DFT results

Q: What does HSE06 give for the (001) face of Na2Cu2ZrS4 in C2/m (film thickness 19.5 Å)?
A: The calculated energy band gap is 0.96 eV.

Task: estimate the TASK result for the (001) face of K2CdSnS4 in I-42m (film thickness 6.7 Å).
Answer: calculated energy band gap 1.80 eV
Experimentally, bulk K2CdSnS4 (monoclinic) has a band gap of 2.2 eV.

Q: What does BLYP give for Zn-site Al (Al_Zn) (site 2 of 2) in CdHg2Zn2Te5 in P1 (site fraction 1/6)?
A: The calculated energy separation between the highest filled and lowest empty states is 0.000 eV.

Task: estimate the PBEsol result for a neutral Ti-on-Rh antisite in Ti2CrRh in P4/mmm (32-atom cell, from the pure elements).
Answer: formation energy 2.01 eV

Q: What does TASK give for the (100) surface of GaAl2AsSb2 in I-4m2 (6.4 Å film)?
A: The CBM depth below vacuum is 4.53 eV.

Q: What does PBEsol give for Ti4Ru2Ir in P-1?
A: The electronic DOS in a window of about ±0.4 eV centered on the Fermi energy is 0.617 states/eV per atom and the ΔH_mix relative to Ti4Ir3 (R-3) and Ti4Ru3 (R-3) is -37.01 meV per atom.

Q: What does PBEsol give for the (100) face of MgSnP in P4/nmm (film thickness 4.4 Å)?
A: The specific surface energy is 0.56 J/m².

Task: estimate the GAM result for P-site Sn (Sn_P) in CdGeP2 chalcopyrite (site fraction 1/16) (remark: doubtful: it includes the strain energy of another functional's geometry).
Answer: substitution energy E_sub 1.62 eV

Task: estimate the N12 result for the (010) face of BaCo2Ga5 in Immm (film thickness 10.3 Å) (remark: doubtful: it includes the strain energy of another functional's geometry).
Answer: specific surface energy 1.15 J/m²

Q: What does vdW-DF-cx give for Ta-site Ir (Ir_Ta) in Ba2LaTaO6 in R-3 (site fraction 1/4)?
A: The total magnetization of the cell is 2 μB and the largest local magnetic moment (spin contribution) is 1.081 μB.

Task: estimate the HSE06 result for 2H-MoTe2.
Answer: calculated largest Eg near the Fermi energy 1.183 eV and calculated energy separation between the highest filled and lowest empty states 1.183 eV
Experimentally, it has a band gap of 1.0 eV (indirect, bulk).

Q: What does HSE06 give for C-site B (B_C) in Ta4NbC4 in I4/m (site fraction 1/16) (remark: doubtful: it includes the strain energy of another functional's geometry)?
A: The substitution energy E_sub is 0.19 eV.

Q: What does PBEsol give for Cr4AuGeC2 in P-6m2?
A: The electronic DOS in a window of about ±0.2 eV centered on the Fermi energy is 0.959 states/eV per atom, the Hill shear modulus is 88.29 GPa, the E_VRH is 233.9 GPa, the elastic constant C11 is 354.2 GPa, the elastic constant C12 is 150.8 GPa and the elastic constant C13 is 158.8 GPa.

Task: estimate the HISS result for a freestanding sheet of Sn3Pt2S10 in C2/m (2-layer slab).
Answer: ionization potential (IP) 7.24 eV

Task: estimate the HSE12s result for M-fergusonite LuNbO4.
Answer: calculated largest Eg near the Fermi energy 5.559 eV and calculated energy separation between the highest filled and lowest empty states 5.559 eV

Task: estimate the PBEsol result for the neutral Cu vacancy (V_Cu) in ScCoCuSn in F-43m (supercell of 32 atoms).
Answer: electron spin polarization in an energy window around EF -3.03 %, total magnetization of the cell 0.473 μB and largest local magnetic moment (spin contribution) 0.630 μB